Computed values

Q: What does DFT (r2SCAN) give for Co2NbGa in P6_3/mmc?
A: The first-neighbor distance r(Co–Co) is 2.34 Å, the nearest-neighbour bond length d(Co–Ga) is 2.45 Å and the nearest-neighbour bond length d(Co–Nb) is 2.61 Å.

Task: estimate the DFT (r2SCAN) result for CaPd14Bi in P4/mmm.
Answer: first-neighbor distance r(Pd–Pd) 2.77 Å, nearest-neighbour bond length d(Ca–Pd) 2.82 Å and nearest-neighbour bond length d(Pd–Bi) 2.82 Å

Q: What does r2SCAN+U give for Ca4Ni3CoSi8O24 in P2?
A: The nearest-neighbour bond length d(Si–O) is 1.59 Å, the nearest-neighbour bond length d(Ni–O) is 2.06 Å, the nearest-neighbour bond length d(Co–O) is 2.08 Å and the nearest-neighbour bond length d(Ca–O) is 2.33 Å.

Task: estimate the DFT (r2SCAN) result for Y4IrGe8 in Pmm2.
Answer: nearest-neighbour bond length d(Ir–Ge) 2.41 Å, first-neighbor distance r(Ge–Ge) 2.54 Å and nearest-neighbour bond length d(Y–Ge) 2.94 Å

Q: What does DFT (r2SCAN) give for Ti3Cu4Ge2 in P-62m?
A: The nearest-neighbour bond length d(Cu–Ge) is 2.39 Å, the first-neighbor distance r(Cu–Cu) is 2.42 Å and the nearest-neighbour bond length d(Ti–Cu) is 2.55 Å.

Task: estimate the DFT (r2SCAN) result for VRh4Pt2 in C2/m.
Answer: nearest-neighbour bond length d(V–Rh) 2.64 Å, first-neighbor distance r(Rh–Rh) 2.65 Å and nearest-neighbour bond length d(Rh–Pt) 2.67 Å

Task: estimate the DFT (r2SCAN) result for AgGa6 in P4/mmm.
Answer: first-neighbor distance r(Ga–Ga) 2.74 Å and nearest-neighbour bond length d(Ag–Ga) 2.81 Å

Q: What does r2SCAN+rVV10 give for NaTlCeS3 in P21/m?
A: The nearest-neighbour bond length d(Ce–S) is 2.63 Å, the nearest-neighbour bond length d(Na–S) is 2.86 Å and the nearest-neighbour bond length d(Tl–S) is 2.99 Å.